{"formula": "Rh3Pd3Zn3InGa2", "sg": "#35", "case": "under an applied pressure of 4 GPa", "xc": "HSEsol", "volume [Å³/atom]": 13.6}